{"formula": "ordered Ga₀.₇₅Al₀.₂₅N", "sg": "P3m1, no. 156", "xc": "GGA-PBE", "remark": "without LO-TO splitting", "top zone-centre optical mode [cm⁻¹]": 740}
{"formula": "ordered MoSe₀.₅S₁.₅", "case": "nanosheet, -1.6% biaxial strain in its plane", "xc": "LDA", "remark": "doubtful", "CBM depth below vacuum [eV]": 3.98}
{"formula": "BaAl₂TiO₆", "sg": "P4/mmm, no. 123", "xc": "SevenNet-l3i5 (machine-learned potential)", "single-crystal elastic constant C11 [GPa]": 262.0, "single-crystal elastic constant C12 [GPa]": 177.3, "single-crystal elastic constant C13 [GPa]": 102.6, "single-crystal elastic constant C33 [GPa]": 349.4, "single-crystal elastic constant C44 [GPa]": -137.3}
{"formula": "ordered AlP₀.₈As₀.₂", "sg": "I4̄, no. 82", "xc": "HSE06@PBE", "calculated Eg [eV]": 2.25}
{"formula": "AgCuSn2", "sg": "Pnnm", "xc": "GGA-PBE", "remark": "doubtful: it includes the strain energy of another functional's geometry", "E_f [eV atom⁻¹]": 0.04}
{"formula": "YPtBi", "sg": "F-43m", "case": "+1% uniaxial strain along [111]", "xc": "optB88-vdW", "remark": "without LO-TO splitting", "top zone-centre optical mode [cm⁻¹]": 154}
{"formula": "copper indium disulfide (CuInS₂)", "sg": "R3m, no. 160", "xc": "PET-MAD-S 1.6+D3(BJ) (machine-learned potential)", "relative energy E_rel (reference: I4̄2d structure) [meV atom⁻¹]": 64.95}
{"formula": "Sn₄S₂SeTe", "sg": "Pm, no. 6", "case": "+0.5% biaxial strain in the (100) plane", "xc": "PBE0@PBE", "calculated Eg [eV]": 1.48}